Calculated properties

Formula  Symmetry  System  Functional  Remark  Result
TiSi  Pnma  Ag interstitial  r2SCAN  not checked against measurements; it pushes an atom of Si off its site  E_sol(Ag) vs. bulk Ag 5.32 eV
ZrC  Fm-3m  Si-on-Zr substitution, rich limits set by the pure elements or spontaneous vacancies, ignoring other compounds  RPBE on r2SCAN geometries  not checked against measurements  Si impurity formation energy in the Zr-rich limit, referenced to bulk Si 4.43 eV; Si impurity formation energy in the C-rich limit, referenced to bulk Si 3.55 eV
MoC  P-6m2  Si-on-C substitution  RPBE on r2SCAN geometries  not checked against measurements  solution energy of Si relative to bulk Si and diamond 2.69 eV
RuTi  Pm-3m  Zn-on-Ru substitution, rich limits set by the pure elements or spontaneous vacancies, ignoring other compounds  RPBE on r2SCAN geometries  not checked against measurements  Zn impurity formation energy in the Ru-rich limit, referenced to bulk Zn 1.36 eV; Zn impurity formation energy in the Ti-rich limit, referenced to bulk Zn -0.12 eV
NbC  Fm-3m  F interstitial, most stable site, F taken from F2 gas  RPBE on rescaled r2SCAN geometries  not checked against measurements; the defect's cell may have distorted, which slightly raises its energy  solution energy E_sol excluding zero-point energy 1.77 eV; E_sol incl. r2SCAN ZPE 1.79 eV
WSi2  I4/mmm  S trapped at a vacancy of W, S next to 5 Si, including the vacancy's formation, S taken from H2S with release of H2, removed W referred to the pure element  r2SCAN+rVV10 on rescaled r2SCAN geometries  not checked against measurements; vacancy energies converge slowly with the cell's size in this crystal  solution energy E_sol excluding zero-point energy 5.36 eV; E_sol incl. r2SCAN ZPE 5.27 eV
NbAl3  I4/mmm  Re-on-Al substitution, the lowest of the inequivalent sites, rich limits set by the pure elements or spontaneous vacancies, ignoring other compounds  optB86b-vdW on r2SCAN geometries  not checked against measurements  Re impurity formation energy in the Nb-rich limit, referenced to bulk Re 1.53 eV; Re impurity formation energy in the Al-rich limit, referenced to bulk Re 2.09 eV
nickel interstitial in hydrogenated SiCN glass, 21 at.% hydrogen  -  charge -1, Fermi level at mid-gap, mean over cells' lowest sites  r2SCAN+rVV10 on r2SCAN geometries  not checked against measurements; the glass is a bond-switching model; the guest binds to a flaw of the glass in some cells; the glass settled further in some cells  E_sol vs. bulk Ni 0.60 eV; formation energy with μ_Ni set to the energy of an isolated Ni atom -4.25 eV
MoP  P-6m2  Re on Mo's site  optB86b-vdW on r2SCAN geometries  not checked against measurements  heat of solution of rhenium (references: bulk Re and bulk Mo) 0.88 eV
V2AlC  P6_3/mmc  Cl bound to the Al vacancy, Cl next to 3 V, including the vacancy's formation, Cl taken from HCl with release of H2, removed Al referred to the pure element  r2SCAN+rVV10 on rescaled r2SCAN geometries  not checked against measurements  solution energy E_sol excluding zero-point energy 3.33 eV; E_sol incl. r2SCAN ZPE 3.33 eV
TiB2  P6/mmm  Bi on Ti's site  optB86b-vdW on r2SCAN geometries  not checked against measurements; may not be converged with the cell's size  heat of solution of bismuth (references: bulk Bi and bulk Ti) 10.51 eV
extra manganese atom in CH2-bridged organosilicate glass (SiCOH) with a CH2 bridge fraction of 0.25  -  charge 0, mean over cells' lowest sites  DD-PBE0 on r2SCAN geometries  not checked against measurements; the glass is a bond-switching model  formation energy with μ_Mn set to the energy of an isolated Mn atom -0.71 eV
TaN  P-6m2  Mn on Ta's site  optB86b-vdW on r2SCAN geometries  not checked against measurements  heat of solution of manganese (references: bulk Mn and bulk Ta) 2.21 eV
Sb atom inserted into amorphous Ti37Al27C36  -  relaxed from the largest voids, mean over sites  r2SCAN  not checked against measurements; a learned potential made the glass; an estimate, as the glass settled further at some sites  E_sol vs. bulk Sb 1.12 eV
Ta2AlC  P6_3/mmc  Mo interstitial  optB86b-vdW on r2SCAN geometries  not checked against measurements  E_sol(Mo) vs. bulk Mo 2.69 eV
IrSi  Pnma  Ni-on-Si substitution  PBEsol on r2SCAN geometries  not checked against measurements  heat of solution of nickel (references: bulk Ni and bulk Si) 2.83 eV
Nb atom inserted into amorphous TaC  -  relaxed from the largest voids, mean over sites  RPBE on r2SCAN geometries  not checked against measurements; a learned potential made the glass; an estimate, as the glass settled further at some sites; the glass settled further at some sites  E_sol vs. bulk Nb -1.27 eV
ZrB2  P6/mmm  Rh-on-B substitution, rich limits set by the pure elements or spontaneous vacancies, ignoring other compounds  RPBE on r2SCAN geometries  not checked against measurements; may not be converged with the cell's size  Rh impurity formation energy in the Zr-rich limit, referenced to bulk Rh 2.57 eV; Rh impurity formation energy in the B-rich limit, referenced to bulk Rh 4.07 eV
WC  P-6m2  Cr interstitial  PBEsol on r2SCAN geometries  not checked against measurements  E_sol(Cr) vs. bulk Cr 7.67 eV
Ta4N5  I4/m  In interstitial  r2SCAN  not checked against measurements; it pushes an atom of Ta off its site  E_sol(In) vs. bulk In 4.61 eV
interstitial Ir atom in Si-rich hydrogenated amorphous silicon nitride (a-SiN:H) containing 13 at.% H  -  charge +1, Fermi level at mid-gap, mean over cells' lowest sites  DD-PBE0 on r2SCAN geometries  not checked against measurements; the glass is a bond-switching model; the glass settled further in some cells  formation energy with μ_Ir set to the energy of an isolated Ir atom -5.93 eV
Co atom inserted into amorphous Zr2Al2O7  -  charge -1, Fermi level at mid-gap, mean over cells' lowest sites  PBEsol on r2SCAN geometries  not checked against measurements; a learned potential made the glass; this method may prefer other sites  E_sol vs. bulk Co 3.77 eV; formation energy with μ_Co set to the energy of an isolated Co atom -2.06 eV
NbSi2  P6222  K on Nb's site  PBEsol on r2SCAN geometries  not checked against measurements  heat of solution of potassium (references: bulk K and bulk Nb) 6.93 eV
NiSi  Pnma  Cd interstitial  RPBE on r2SCAN geometries  not checked against measurements; it pushes an atom of Ni off its site  E_sol(Cd) vs. bulk Cd 3.37 eV